Calculated properties

4H-silicon carbide (P6₃mc), substitutional chlorine on the carbon site (Cl(C)), 4H polytype, charge 0, spin 1/2, on the hexagonal site of C, about Cs symmetry, nucleus: Si with 4 C at 1.88 to 1.91 Å and 1 Si at 2.64 Å, 2.64 Å from the atom with the most spin, mean of 2 alike | HSE (remark: the isotropic part lacks core polarization) | isotropic HFCC of ²⁹Si: -21.5 MHz | anisotropic ²⁹Si hyperfine constant b (A∥ = a + 2b): -1.19 MHz
perovskite-structured BaTiO₃, (110) film at 0% biaxial strain, space group R3m, pseudocubic axes a ≤ b | GGA-PBEsol (remark: not checked against measurements; the cell is polar, so this may be a frozen ferroelectric's response) | ionic contribution to the polarization based on formal charges: 22.8 μC/cm2
gas-phase reaction SiF3(NEt2) → SiHF3 + EtN=CHMe | PBE0-D3(BJ) (remark: not checked against measurements) | reaction enthalpy at 298 K: 155.2 kJ/mol | entropy of reaction at 298 K and 1 bar: 169 J/(mol K)
CH3N(CH3)CH2C(CH3)O adsorbed on Si-terminated NiSi2(111) | rev-vdW-DF2 (remark: this method missed its lab check on binding energies) | adsorption Gibbs free energy ΔG_ads(T, p) at T = 200 °C and p = 10 Pa, harmonic approximation: -0.24 eV | adsorption Gibbs free energy ΔG_ads(T, p) at T = 300 °C and p = 10 Pa, harmonic approximation: 0.10 eV | adsorption Gibbs free energy ΔG_ads(T, p) at T = 400 °C and p = 10 Pa, harmonic approximation: 0.43 eV
gas-phase dissociative electron attachment e⁻ + IrCp(CO)(py) → Ir(CO)(py)⁻ + Cp, py: pyridine | ωB97M-V//ωB97X-D3(BJ) (remark: not checked against measurements; a ground state's spin is unsure; spin-contaminated) | thermochemical reaction threshold ΔE(0 K): 2.28 eV
low-density amorphous InGaZnO₄ (4.75 g/cm³), O atom (bonded to 2 In and 1 Zn; 3.95 Å from the defect) at an O vacancy holding one H (charge -1; as H on metal; the missing O was bonded to 1 In, 1 Ga and 1 Zn; nearest metals Zn at 1.6 Å, Ga at 2.0 Å, In at 2.5 Å, Ga at 3.2 Å and Zn at 3.7 Å) | r²SCAN (remark: not checked against measurements; a learned potential made the glass; metals trap two of the electrons, and in HSE06 such forms are almost never as stable as charge +1; without the cell's charged background, about 0.2 eV higher per unit of positive charge; with the core hole its sign may differ) | initial-state ΔBE(O 1s) vs. the O mean in the defect-free film: 0.18 eV | ΔE_B(O 1s, initial state) with respect to the same site in the defect-free cell: -0.09 eV
the gas-phase reaction Ge(CF3)Cl3 → Ge(CF3)Cl2 + Cl | ωB97M(2)//PBE0-D3(BJ) | BDE_298: 385.8 kJ/mol
an O vacancy with added S near the interface of amorphous Al2O3 on amorphous InGaZnO4, 0.2 Å into the amorphous InGaZnO4 from interface 1 | HSE (remark: one site in one model; not checked against measurements) | E_b(S) at constant q = +1 (vs. free S atom, E_b > 0 means bound): 2.67 eV | E_b(S) at constant q = 0 (vs. free S atom, E_b > 0 means bound): 3.19 eV
CuAu-type In₀.₅Ga₀.₅As, gallium monovacancy (V(Ga)), an ordered alloy, in its lowest form at each charge | HSE (remark: the spin is unsure; not checked against measurements) | (-1/-2) charge transition level above the VBM at -1.5% hydrostatic volume change: 0.346 eV | (-1/-2) charge transition level above the VBM at +1.5% hydrostatic volume change: 0.379 eV | CTL (-1/-2) referenced to the valence band edge, -2% in-plane biaxial strain on (001): 0.233 eV | CTL (-1/-2) referenced to the valence band edge, +2% in-plane biaxial strain on (001): 0.434 eV | defect level E(-1/-2) − E_v in the most stable orientation, uniaxially stressed to -1% strain along [100] in the tetragonal setting: 0.299 eV | defect level E(-1/-2) − E_v in the most stable orientation, uniaxially stressed to +1% strain along [100] in the tetragonal setting: 0.357 eV
monoclinic (P21/c) Hf0.5Zr0.5O2 with Ce on 6.25% of the cation sites, clamped to the polar phase's (001) plane at -2% biaxial strain, in its own lowest orientation, one quasi-random Hf15Zr15Ce2O64 cell | LDA (remark: not checked against measurements) | shortest axis of the pseudocubic unit cell: 4.924 Å | intermediate pseudo-cubic cell parameter: 5.111 Å | longest pseudocubic lattice parameter: 5.334 Å
a 5-layer stack of WS2 in AbA CaC AbA CaC AbA stacking, sites lettered from the bottom, anions in capitals | HSE06 on r2SCAN+rVV10 geometries (remark: not checked against measurements) | K-point conduction-band minimum (CBM) measured from the upper-surface vacuum level: -3.851 eV | fraction of the CBM probability density in layer 1 from the bottom: 0.00 % | fraction of the CBM probability density in layer 2 from the bottom: 50 % | fraction of the CBM probability density in layer 3 from the bottom: 0.00 % | fraction of the CBM probability density in layer 4 from the bottom: 50 % | fraction of the CBM probability density in layer 5 from the bottom: 0.00 %
transformation of H₂O plus GeH(SiH₃)₃ into GeH(OH)(SiH₃)₂ plus SiH₄ under aqueous conditions, undissociated molecules at 1 mol/L in pure water, no explicit solvent | LC-ωPBE-D3(BJ)/SMD//B3LYP-D4 (remark: checked against only a few measurements) | Gibbs free energy of reaction at 25 °C: 16.8 kJ/mol
aluminum nitride (AlN), aluminum monovacancy (V(Al)), charge 0, spin 3/2, about C3v symmetry, nucleus: N with 3 Al at 1.86 to 1.88 Å, with the most spin, mean of 3 alike | DD-PBE0 on HSE06 geometries | ¹⁴N isotropic hyperfine coupling constant: 10.3 MHz | ¹⁴N anisotropic hyperfine constant b (A∥ = a + 2b): 10.8 MHz | ¹⁴N NQCC: 4.70 MHz | net spin within the atom's Voronoi cell: 0.707 electrons
the gas-phase dissociative electron attachment e⁻ + MoF2Cl3 → MoF2Cl2 + Cl⁻ | CCSD(T)//ωB97X-D3(BJ) (remark: not checked against measurements; some of this molecule's thresholds have a large triples correction) | thermochemical reaction threshold ΔE(0 K): -1.24 eV
(0001) surface of LaF₃, reaction La(C2H5)* + 2 F* → La vacancy + LaF2(C2H5)(g) at a top La atom (originally bonded to 9 F), 1.33 nm² cell | HSE06-D3(BJ)//r2SCAN+rVV10 (remark: not checked against measurements) | desorption energy (E_des) of the etch product: 5.71 eV
reaction Ru(C2H5)Cp(CO)2* → Ru(cyclo[CCHCHCHCH])(C2H5)(CO)2* + H* on Ru(0001) precovered with 3.1 C2H5 per nm², 1.59 nm² cell | harmonic transition-state theory on rev-vdW-DF2 (remark: this method missed its lab check on clean surfaces' barriers; may be too fast, as any rise to the separated fragments isn't counted) | base-10 logarithm of the forward reaction rate constant in s⁻¹ at 200 °C: 8.3 | base-10 logarithm of the forward reaction rate constant in s⁻¹ at 300 °C: 9.1 | base-10 logarithm of the forward reaction rate constant in s⁻¹ at 400 °C: 9.7 | log10 γ (reaction probability per gas-phase collision with the surface, no blocking by the layer, 300 °C): 0.0
YAl3N4 (Cm), C on N's site, an ordered alloy, on the 2a site with 2 Al + 2 Y neighbours at a mean 1.99 Å | HSE (remark: this charge state isn't settled) | nearest-neighbour C–Al distance, charge state 0: 1.93 Å | displacement of C from the lattice site in charge state 0: 0.04 Å | nearest-neighbour C–Al distance, charge state -1: 1.89 Å | displacement of C from the lattice site in charge state -1: 0.11 Å
an O vacancy near the interface of amorphous SiO2 on β-Ga2O3(-201), 1.0 Å into the β-Ga2O3 from interface 1, total charge 0, reaction: the O vacancy + H2 → 2 H on its cations | HISS + transition-state theory with a kT/h prefactor (remark: one path at one site in one model; not checked against measurements) | log10 k_f (k_f in s⁻¹, ZPE-corrected) at 125 °C: -11.5 | log10 k_f (k_f in s⁻¹, ZPE-corrected) at 400 °C: -1.3 | common logarithm of the zero-point-corrected back-reaction rate in s⁻¹ at 125 °C: -16.1 | common logarithm of the zero-point-corrected back-reaction rate in s⁻¹ at 400 °C: -4.0
orthorhombic Pca2₁ HfO₂, (111) film at 0% biaxial strain, uniform polarization reversal through the tetragonal structure | r²SCAN (remark: not checked against measurements) | transition-state energy for polarization switching, relative to the initial polar state: 85.0 meV per formula unit | half the switched polarization along c: 52.1 μC/cm2
an isolated pair of neutral K and Pb atoms, lowest electronic state found, head-on collision, by centre-of-mass energy | scalar-relativistic r2SCAN (remark: not checked against measurements; lacks spin-orbit coupling, which matters here) | closest-approach distance at 1 eV: 2.333 Å | closest-approach distance at 3 eV: 2.141 Å | closest-approach distance at 10 eV: 1.812 Å | closest-approach distance at 30 eV: 1.499 Å | closest-approach distance at 100 eV: 1.166 Å
tetragonal PbTiO3 (P4mm), Ru on Pb's site | HSE (remark: less sure for a partly filled d or f shell; the host's gap is unsure) | charge-state transition level (+1/+4) referenced to the VBM: 0.61 eV | charge-state transition level (+1/+4) under the CBM: 2.54 eV | charge-state transition level (0/+1) referenced to the VBM: 1.56 eV | charge-state transition level (0/+1) under the CBM: 1.59 eV | charge-state transition level (-1/0) referenced to the VBM: 1.97 eV | charge-state transition level (-1/0) under the CBM: 1.17 eV
molybdenum (Mo) (Im3̄m), [001]-oriented step edge on the (110) face, unreconstructed, one layer high, from the vicinal (310) surface with terraces 4.4 Å wide | LDA on rescaled PBEsol geometries (remark: such dipoles came out smaller than the few measured ones) | step-induced dipole moment μ per edge repeat (μ > 0 lowers the work function): 0.277 D
w-ZnO:Be with Be at 50% of cation sites, stress-free, one quasi-random Zn24Be24O48 cell, uniform polarization reversal through the layered hexagonal structure | r²SCAN (remark: not checked against measurements) | transition-state energy for polarization switching, relative to the initial polar state: 215.0 meV per formula unit | reaction energy of polarization switching, E_final − E_initial, without dopant rearrangement: -3.0 meV per formula unit | half the switched polarization along c: 100.6 μC/cm2
methylated amorphous SiO2 (a model of SiOCH), with 2.8 Si-CH3 and 1.4 OH per nm², carrying the product of O-H* + Ru(EtCp)2 → O-Ru(EtCp)* + EtCpH, reaction Ru(EtCp)* + H2 → RuH(EtCp)* + H* (with that H on an atom that held the fragment), 1.45 nm² cell, gas at 10 Pa | transition-state theory on rev-vdW-DF2//r2SCAN+rVV10 (remark: not checked against measurements; one patch of a glass that a learned potential made; the precursor's own reaction is doubtful; the slab may have a lower form) | activation energy of the reaction from the adsorbed state, from the local Arrhenius slope at 250 °C: 0.92 eV | log10 of the rate constant from the adsorbed state in s⁻¹ at 250 °C: 4.3 | log10 of the site-normalized forward reaction rate in s⁻¹ at 250 °C, treating the reaction as irreversible: -3.0